First-principles data

Within MACE-MPA-0 (machine-learned potential), neutral palladium on the aluminum site (13-fold site) in Pd5Al6 in C2/m (33-atom host supercell, Al-rich regime) is found to have a ΔEf of 2.07 eV.